Calculated properties

Crystal; Space group; Method; Result
NiSnBr6; P-31c; r²SCAN+U+rVV10; "average QTAIM charge of Ni 1.02 e; average QTAIM charge of Sn 1.79 e; average QTAIM charge of Br -0.47 e"
VTi3; Cmcm; DFT (r2SCAN); "average QTAIM charge of Ti 0.33 e; average QTAIM charge of V -0.98 e"